Simulation summary

Compound & Case & Method & Remark & Result \\
\hline
am-InGaZnO$_{4}$ & Zn atom (bonded to 3 O; to 4 O without the defect; 2.32 Å from the defect) at an O vacancy (charge 0; the missing O was bonded to 1 In, 1 Ga and 1 Zn; nearest metals In at 1.4 Å, Ga at 1.6 Å, Zn at 2.3 Å, Zn at 2.8 Å and Zn at 3.0 Å) & HSE06 on r2SCAN geometries & such values missed their lab check; a learned potential made the glass & C_Q(⁶⁷Zn) 50.8 MHz \\
amorphous InGaZnO_x (In/Ga/Zn molar ratio 1/1/2) & Zn atom (bonded to 4 O at 1.94 to 2.09 Å), defect-free, quenched sample 6 & DFT (r2SCAN) & such values missed their lab check; a learned potential made the glass; the sign means little, as η is near 1 & C_Q(⁶⁷Zn) -9.2 MHz; asymmetry parameter of the nuclear quadrupole interaction 0.95 \\
amorphous InGaZnO_x (In/Ga/Zn molar ratio 1/3/6) & Zn atom (bonded to 4 O; 2.68 Å from the defect) at interstitial H (charge -1; as a hydroxyl; nearest metals Zn at 2.4 Å, Zn at 2.7 Å, In at 2.7 Å, In at 2.7 Å and In at 2.8 Å) & DFT (r2SCAN) & such values missed their lab check; a learned potential made the glass; metals trap two of the electrons, and in HSE06 such forms are almost never as stable as charge +1; includes a lasting rearrangement of the glass & C_Q(⁶⁷Zn) 13.9 MHz; asymmetry parameter of the nuclear quadrupole interaction 0.51 \\
amorphous In-Ga-Zn oxide (In:Ga:Zn = 1:1:4) & Zn atom (bonded to 4 O; 3.85 Å from the defect) at interstitial H (charge +1; as a hydroxyl; nearest metals Zn at 2.3 Å, Zn at 2.4 Å, Zn at 2.5 Å, Zn at 2.6 Å and In at 2.7 Å) & HSE06 on r2SCAN geometries & such values missed their lab check; a learned potential made the glass & C_Q(⁶⁷Zn) -21.6 MHz \\
amorphous ternary oxide containing indium and zinc in a mole ratio of 1 to 2 & Zn atom (bonded to 4 O; 3.68 Å from the defect) at interstitial H (charge -1; as a hydroxyl; nearest metals Zn at 2.5 Å, Zn at 2.5 Å, In at 2.5 Å, Zn at 2.6 Å and Zn at 2.8 Å) & HSE06 on r2SCAN geometries & such values missed their lab check; a learned potential made the glass; metals trap two of the electrons, and in HSE06 such forms are almost never as stable as charge +1 & C_Q(⁶⁷Zn) -23.7 MHz \\
amorphous In-Zn oxide (In:Zn = 1:3) & Zn atom (bonded to 4 O at 1.89 to 2.04 Å) (the lower in coupling of 2 such), defect-free, quenched sample 3 & r2SCAN with semicore states & such values missed their lab check; a learned potential made the glass & C_Q(⁶⁷Zn) -27.1 MHz \\
amorphous InGaZnO_x (In/Ga/Zn molar ratio 2/1/1) & Zn atom (bonded to 3 O; to 4 O without the defect; 1.71 Å from the defect) at an O vacancy (charge 0; the missing O was bonded to 3 In and 1 Zn; nearest metals Zn at 1.7 Å, In at 1.8 Å, In at 2.2 Å, In at 2.6 Å and Zn at 3.5 Å) & DFT (r2SCAN) & such values missed their lab check; a learned potential made the glass; the sign means little, as η is near 1 & C_Q(⁶⁷Zn) 15.8 MHz; asymmetry parameter of the nuclear quadrupole interaction 1 \\
amorphous ternary oxide containing gallium and zinc in a mole ratio of 1 to 5 & Zn atom (bonded to 4 O; 3.81 Å from the defect) at interstitial H (charge -1; as a hydroxyl; nearest metals Zn at 2.5 Å, Zn at 2.6 Å, Zn at 2.7 Å, Zn at 3.0 Å and Zn at 3.0 Å) & HSE06 on r2SCAN geometries & such values missed their lab check; a learned potential made the glass; it may ionize in a larger cell; metals trap two of the electrons, and in HSE06 such forms are almost never as stable as charge +1 & C_Q(⁶⁷Zn) -10.0 MHz \\